Compound; Space group; Case; Method; Remark; Result
YMg9 intermetallic; P-6m2; -; DFT-r2SCAN; -; formation energy per atom 0.02 eV atom⁻¹
lithium copper oxide (LiCuO); I4/mmm; -; DD-r2SCANH with spin-orbit coupling; -; difference between the lowest direct and fundamental band gaps (E_dir − Eg) in DD-r2SCANH 0.66 eV
MoRuB4; Pmmn; -; DFT-r2SCAN; -; V/N 9.1 Å³/atom
Nb6C5H; C2/m; -; linear response in r2SCAN; -; electron-phonon coupling constant λ 0.73
silver manganese oxide (Ag4Mn3O8); P4132; -; DFT-r2SCAN; -; magnetic moment per atom 0.60 Bohr magnetons per atom
Ni2ZnIn intermetallic; Fm-3m; spin-orbit: if heavy; DFT-r2SCAN; -; "logarithmic moment ω_log of the Eliashberg spectral function at the r2SCAN level, after any spin-orbit correction 7.9 meV; twice the first moment of the Eliashberg function α²F(ω) 67 meV²"
Ba2Hg(BO3)2; C2/c; -; DFT-r2SCAN; -; calculated minimum direct band gap 3.27 eV
SSe5; C2/c; (001) surface; r2SCAN+rVV10; -; ionization potential (IP) 5.39 eV
SeSiTe; P21/c; -; HSE06 with spin-orbit coupling; -; "minimum direct gap minus fundamental gap from HSE06 with spin-orbit coupling 0.16 eV; spin–orbit lowering of the HSE06 gap Eg 0.11 eV"
Zn2PN3; Cmc21; -; DD-RSH-CAM with spin-orbit coupling; -; calculated energy by which the lowest direct gap exceeds the band gap with the DD-RSH-CAM functional 0.86 eV
Cr23C6-type B6Fe23; -; (100) surface; DFT-r2SCAN; -; E_surf 2.71 J/m²
Nd4NiO13Si3; P63; temperature: 300; Boltzmann equation in r2SCAN; -; "mean relative phonon linewidth at 300 K (r2SCAN) 5.9 %; proportion of the phonon thermal conductivity due to interband tunnelling at 300 K in r2SCAN 50 %"
La2NpO4S; R-3m; -; r2SCAN+U; the magnetic order is undecided; "maximum local magnetic moment 2.69 Bohr magnetons; net magnetization 0.25 T; lowest energy among non-FM spin configurations, referenced to FM 0.0 meV per magnetic atom"
Fe8MnSb8Ta6Ti; F-43m; -; DFT-r2SCAN; -; calculated E_gap 0.00 eV
Ra3Sn2O5S2; I4/mmm; -; r2SCAN+rVV10; -; bulk modulus K 84 GPa
BaAgSb; P63/mmc; temperature: 900, bands: hse06, carriers: holes, doping: 19; perturbation theory (r2SCAN); -; high-frequency dielectric constant used as input to AMSET 12.5
GeInTe3; P-31m; -; r2SCAN's bands fitted to HSE06's (with spin-orbit coupling); -; E_CBM − E_VBM of the bands used (HSE06+SOC) 0.78 eV
Al6Co12MnZnZr6; R-3; -; DFT-PBEsol; -; "modulus of rigidity 83 GPa; modulus of elasticity 214 GPa"
O5SiW; P4/n; -; DFT-r2SCAN; -; magnetic moment per atom 0.00 Bohr magnetons per atom
scandium carbide (Sc4C3); I-43d; carriers: electrons; full matrix elements in PBEsol, on HSE06's bands; -; full-matrix-element electron mobility 250 cm²/Vs
potassium barium bismuth oxide (K4Ba3Bi7O21); R3; -; r2SCAN+rVV10; -; V/N 15.3 Å³/atom
HfIrPtSb2Sc; Pmm2; -; r2SCAN+rVV10; -; bulk modulus K 149 GPa
HfTiO4 (hafnium titanate); P2/c; -; DFT-r2SCAN; -; V/N 10.5 Å³/atom
lithium nickel chromium fluoride (LiNiCrF6); P42nm; -; r2SCAN+U; -; V/N 10.7 Å³/atom